[GGA-PBE] In3GaP2As2 (P-4m2, no. 115), shear strain of +3% between the [100] and [001] directions: E_strain = 2.813 meV/atom, τ_shear = 1.163 GPa
[Tersoff (force field)] SiGe (R3m, no. 160), +0.5% equibiaxial strain in (11-20): E_strain = 0.621 meV/atom, mean in-plane stress (negative in compression) = 0.928 GPa
[r²SCAN] Ge3Si3N8 (Pm, no. 6), -1.6% equibiaxial strain in (001) (remark: doubtful): E_strain = 8.155 meV/atom
[SevenNet-0 (machine-learned potential)] IrCo5 (C2/m), +1.5% uniaxial strain along [100], other dimensions held: E_strain = 2.583 meV/atom, uniaxial normal stress (compression negative) = 4.728 GPa
[GGA-PBEsol] β-tridymite SiO2 (P63/mmc), +2.4% biaxial strain in the (0001) plane: E_strain = 16.59 meV/atom, mean in-plane stress (negative in compression) = 6.562 GPa
[PET-OMat-S (machine-learned potential)] Ba4BiSb (I4mm, no. 107), -1% equibiaxial strain in (001): E_strain = 1.080 meV/atom, mean in-plane stress (negative in compression) = -0.393 GPa
[MACE-MPA-0 (machine-learned potential)] Co2AgPd (P-6m2), -0.8% uniaxial strain along [1-100]: E_strain = 0.493 meV/atom, uniaxial normal stress (compression negative) = -1.408 GPa
[MACE-MPA-0 (machine-learned potential)] Lu2ScInN4 (I-4m2, no. 119), -0.75% equibiaxial strain in (110): E_strain = 1.976 meV/atom, mean in-plane stress (negative in compression) = -3.373 GPa
[GGA-PBE] C, sheet, +1% uniaxial strain in its plane, at right angles to a shortest lattice vector (remark: doubtful: the k-mesh, or the interpolation on it, may be too coarse): E_strain = 1.710 meV/atom, uniaxial stress (tension positive) = 2.903 N/m
[PET-MAD-S 1.6 (machine-learned potential)] Hf3P2S3 (P-62m), -4.5% biaxial strain in the (0001) plane, other dimensions held: E_strain = 102.3 meV/atom, mean in-plane stress (negative in compression) = -21.01 GPa
[MACE-MPA-0 (machine-learned potential)] MnFeCo (P3m1), +2.4% uniaxial strain along [11-20]: E_strain = 3.097 meV/atom, uniaxial normal stress (compression negative) = 3.482 GPa
[PBE+D3(BJ)] 2H-SnS2 (P-3m1), +0.8% biaxial strain in the (0001) plane: E_strain = 1.231 meV/atom, mean in-plane stress (negative in compression) = 1.137 GPa
[SCAN] Mg2AsI (R3m), +3% uniaxial strain along [11-20]: E_strain = 3.561 meV/atom, uniaxial normal stress (compression negative) = 1.194 GPa
[CHGNet 0.3.0 (machine-learned potential)] ZrTiCo2Si4 (Pm, no. 6), +1% equibiaxial strain in (100): E_strain = 1.185 meV/atom, mean in-plane stress (negative in compression) = 1.149 GPa
[MACE-MPA-0 (machine-learned potential)] zinc tetraphosphide (P4_12_12, no. 92), +1.2% uniaxial strain parallel to [100]: E_strain = -1.315 meV/atom, uniaxial normal stress (compression negative) = 0.430 GPa
[EAM (force field)] W7Mo (P-4m2, no. 115), under uniaxial strain of +3% in the [110] direction, other dimensions fixed: E_strain = 20.23 meV/atom, uniaxial normal stress (compression negative) = 12.88 GPa
[PET-OMat-S+D3(BJ) (machine-learned potential)] InGa3Se2S2 (P3m1, no. 156), +2% equibiaxial strain in (0001): E_strain = 6.372 meV/atom, mean in-plane stress (negative in compression) = 2.036 GPa
[EAM (force field)] C14 TiFe2, -2.4% equibiaxial strain in (0001): E_strain = 16.68 meV/atom, mean in-plane stress (negative in compression) = -8.702 GPa
[GGA-PBEsol] Si2GeO6 (C222), -1.5% biaxial strain in the (100) plane: E_strain = 3.511 meV/atom, mean in-plane stress (negative in compression) = -2.373 GPa
[MACE-MPA-0 (machine-learned potential)] LaSc2S4Br (P4/mmm, no. 123), shear strain of +3% between the [001] and [100] directions: E_strain = 0.622 meV/atom, τ_shear = 0.222 GPa
[PET-OMAD-S+D3(BJ) (machine-learned potential)] Sc5AlN6 (C2/m), +1.5% uniaxial strain along [100]: E_strain = 2.899 meV/atom, uniaxial normal stress (compression negative) = 5.956 GPa
[r²SCAN+rVV10] RuRhCo2 (Cmmm, no. 65), -0.8% equibiaxial strain in (001) (remark: doubtful): E_strain = 1.954 meV/atom, mean in-plane stress (negative in compression) = -2.933 GPa
[MACE-MPA-0 (machine-learned potential)] Hg4ZnSe5 (R3m), +2% uniaxial strain along [0001], other dimensions held: E_strain = 2.831 meV/atom, uniaxial normal stress (compression negative) = 1.528 GPa
[PET-OMat-S (machine-learned potential)] InGa3Al2N6 (P-4m2), -2.25% biaxial strain in the (110) plane: E_strain = 9.898 meV/atom, mean in-plane stress (negative in compression) = -6.014 GPa
[GGA-PBEsol] In5P3As2 (R3m, no. 160), -2.4% equibiaxial strain in (0001): E_strain = 12.83 meV/atom, mean in-plane stress (negative in compression) = -3.312 GPa
[PET-OMAD-S (machine-learned potential)] Ge9Si (R3m), -1.2% biaxial strain in the (0001) plane: E_strain = 3.103 meV/atom, mean in-plane stress (negative in compression) = -1.897 GPa
[GGA-PBEsol] NaLiCu2Se2 (P4mm, no. 99), under uniaxial strain of +3% in the [001] direction, other dimensions fixed: E_strain = 1.354 meV/atom, uniaxial normal stress (compression negative) = 0.904 GPa
[r²SCAN] W2MoSi6 (C222), +0.8% biaxial strain in the (100) plane: E_strain = 2.729 meV/atom, mean in-plane stress (negative in compression) = 4.147 GPa
[GGA-PBE] calcium carbonate (Ama2, no. 40), +2% equibiaxial strain in (001): E_strain = 2.528 meV/atom, mean in-plane stress (negative in compression) = 1.690 GPa
[PET-OMat-S (machine-learned potential)] Sr2HfNbO6 (P4/mmm, no. 123), +2.25% uniaxial strain parallel to [001]: E_strain = 6.043 meV/atom, uniaxial normal stress (compression negative) = 6.057 GPa
[PBE+D3(BJ)] trigonal Se (P3221), +1% biaxial strain in the (11-20) plane: E_strain = 1.056 meV/atom, mean in-plane stress (negative in compression) = 0.730 GPa
[PBE+D3(BJ)] WSeTe (P6_3mc, no. 186), +1.5% equibiaxial strain in (0001): E_strain = 5.776 meV/atom, mean in-plane stress (negative in compression) = 2.746 GPa